Calculated properties

r2SCAN gives Pt2NiSe4 (Fd-3m) a Fermi-level density of states g(EF) in the presence of SOC of 0.24 per eV per atom.
r2SCAN predicts that Sc2YO4 (Cmcm) has a ρλ figure of merit along the worst transport axis of 138 ×10⁻¹⁶ Ω m².
r2SCAN+rVV10 predicts that Cd2BrCl3 (Pm) has a calculated direct band gap of 3.69 eV.
r2SCAN predicts that Ba3TeO6 (R-3) has a G-modulus of 21.6 GPa, a Young's modulus of 59.6 GPa, a ν of 0.38, a ρ_calc of 5.63 g/cm³, a bulk modulus of elasticity of 82.9 GPa and a universal anisotropy factor AU of 0.57.
r2SCAN+SOC predicts that Cs2(C6HO4Cl2)2(C6H2O4Cl2)·6H2O (P-1) has an energy separation of the spin-split valence bands of 0.00 meV, a linear-in-k valence-band spin-splitting parameter of 0.00 eV Å, a spin splitting of the conduction band of 0.00 meV and a coefficient α of the linear-in-k spin splitting in the conduction band of 0.00 eV Å.
r2SCAN gives PtPd2Te2 (Ibam) a CIELAB lightness L* of 77, an a* of 2, a CIE b* of 6 and a C* (CIELAB color) of 6.
r2SCAN predicts that ZnNiMn (Imm2) has an interband imaginary permittivity ε″ at 0.5 eV of 13, an interband imaginary permittivity ε″ at 0.75 eV of 5.7, an interband imaginary permittivity ε″ at 1 eV of 9.9, an interband imaginary permittivity ε″ at 1.25 eV of 11, an interband imaginary permittivity ε″ at 1.5 eV of 10 and an interband imaginary permittivity ε″ at 2 eV of 13.
r2SCAN+rVV10 predicts that ThCuRbTe3 (Cmcm) has a ΔE_hull of 0.0 meV/atom, a cohesion energy of 4.30 eV atom⁻¹, a ρ_calc of 6.21 g/cm³ and a formation energy per atom including spin-orbit coupling of -1.156 eV atom⁻¹.
r2SCAN gives PtNiV (Imm2) a Fermi-level density of states g(EF) in the presence of SOC of 0.77 per eV per atom and a cohesion energy calculated with SO coupling of 5.23 eV atom⁻¹.
HSE06 predicts that Sr4OCl6 (P6_3mc) has a calculated E_gap of 6.18 eV.
r2SCAN gives Sc3HfPd4 (R-3m) a G-modulus of 40.0 GPa, a Young's modulus of 109 GPa, a ν of 0.36, a ρ_calc of 8.50 g/cm³, a bulk modulus of elasticity of 125 GPa and a universal anisotropy factor AU of 0.03.
r2SCAN gives Ir4RuMn (Pmmm) a bulk modulus K of 307 GPa.
r2SCAN shifted to the HSE06 gap predicts that CaSr2Cs3F9 (P-3m1) has a long-wavelength index of refraction of 1.48, a clamped-ion dielectric permittivity ε(∞) of 2.20, an index of refraction n for 589 nm light of 1.49, a static electronic birefringence of 0.000, a birefringence value (Δn) at λ = 589 nm of 0.000 and a Vd of 88.
r2SCAN gives NiFeNb6 (I4/mmm) a Fermi-level DOS projected onto Nb 4d orbitals (per eV per Nb atom) of 0.74, a Fermi-level DOS projected onto Fe 3d orbitals (per eV per Fe atom) of 0.70 and a Fermi-level DOS projected onto Ni 3d orbitals (per eV per Ni atom) of 0.59.
r2SCAN gives In6MgSr (P4/mmm) a plasma energy of 5.17 eV, an rms band velocity at the Fermi level of 9.08 ×10⁵ m/s, a figure of merit ρ0λ of 17.6 ×10⁻¹⁶ Ω m², an ωp,min of 4.68 eV, a largest intraband plasma frequency of 5.40 eV and a ρ × λ (best axis) of 17.0 ×10⁻¹⁶ Ω m².
r2SCAN+rVV10 gives Sc2Rb2Sb2S (I4/mmm) an interband imaginary permittivity ε″ at 0.5 eV of 1.7, an interband imaginary permittivity ε″ at 0.75 eV of 2.7, an interband imaginary permittivity ε″ at 1 eV of 3.4, an interband imaginary permittivity ε″ at 1.25 eV of 6.2, an interband imaginary permittivity ε″ at 1.5 eV of 7.1 and an interband imaginary permittivity ε″ at 2 eV of 6.3.
r2SCAN predicts that Cr6PdS8 (R-3) has a Pugh's ratio B/G of 1.85, a speed of sound (longitudinal) of 4.65 km s⁻¹, a shear wave velocity of 2.61 km s⁻¹, an average speed of sound of 2.90 km s⁻¹, a θ_Debye of 330 K and an amorphous limit of the lattice thermal conductivity of 0.80 W/(m K).
r2SCAN gives Hf4SiC2P (P-6m2) a ⟨q_Bader⟩(Hf) of 1.81 e, a ⟨q_Bader⟩(Si) of -1.25 e, a ⟨q_Bader⟩(C) of -2.19 e and a ⟨q_Bader⟩(P) of -1.60 e.
r2SCAN predicts that Ga3ZnAs4 (I-42m) has a normalized first moment of the occupied As 4s projected density of states about EF of -10.45 eV, a number of electrons in occupied 4p states per As atom of 3.8 and a normalized first moment of the occupied As 4p projected density of states about EF of -2.42 eV.
r2SCAN+rVV10 gives HfAu3Te4 (P-43m) an elastic stiffness constant C11 of 53.2 GPa, an elastic stiffness constant C12 of 22.2 GPa and an elastic stiffness constant C44 of 16.8 GPa.
r2SCAN gives Zr3Ir4Ge2Si2 (Immm) a Vzz(Ge) of 8.75 ×10²¹ V/m², an EFG asymmetry parameter η at the Ge site of 0.71, a Ge quadrupolar coupling magnitude of 41.5 MHz, a highest Ge NQR frequency of 6.62 MHz, a Vzz(Si) of -1.47 ×10²¹ V/m² and an EFG asymmetry parameter η at the Si site of 0.88.
r2SCAN predicts that Mg2CoNiGe2 (Ibam) has a ⟨q_Bader⟩(Mg) of 1.60 e, a ⟨q_Bader⟩(Co) of -0.40 e, a ⟨q_Bader⟩(Ni) of -0.50 e and a ⟨q_Bader⟩(Ge) of -1.15 e.
r2SCAN shifted to the HSE06 gap predicts that SrN2H4 (I4_1/amd) has a long-wavelength index of refraction of 1.61, a clamped-ion dielectric permittivity ε(∞) of 2.60, an index of refraction n for 589 nm light of 1.64, a static electronic birefringence of 0.018, a birefringence value (Δn) at λ = 589 nm of 0.018 and a Vd of 36.
HSE06 gives GaCu3Se4 (I-42m) a calculated E_gap of 0.00 eV.
r2SCAN+U shifted to the HSE06 gap gives BaMnCO3F2 (P6_3/m) an ordinary refractive index at 589 nm of 1.71 and a refractive index along the c axis at 589 nm of 1.61.
r2SCAN+SOC gives Cu2KCs3P2 (Pm) an energy separation of the spin-split valence bands of 0.00 meV, a linear-in-k valence-band spin-splitting parameter of 0.06 eV Å and a spin splitting of the conduction band of 0.00 meV.
r2SCAN predicts that Li6NI3 (I4/m) has an energy separation between the two highest valence bands of 0.00 eV.
HSE06 predicts that MoK3F8 (C2/c) has a calculated E_gap of 3.74 eV.
r2SCAN+rVV10 gives C15H10Cl2O2 (P-1) an energy separation between the two highest valence bands of 0.14 eV.
r2SCAN predicts that Ti6VSn (Amm2) has a net magnetization of 0.15 μB per atom.
r2SCAN+rVV10 gives VSc2Tl3Se6 (C2/m) a plasma energy of 0.76 eV, an rms band velocity at the Fermi level of 2.27 ×10⁵ m/s, a figure of merit ρ0λ of 246 ×10⁻¹⁶ Ω m², an ωp,min of 0.56 eV, a largest intraband plasma frequency of 1.05 eV and a ρ × λ (best axis) of 134 ×10⁻¹⁶ Ω m².
r2SCAN+U gives Li2GaMoF8 (Cmmm) a magnetic moment on the molybdenum atom of 1.69 Bohr magnetons.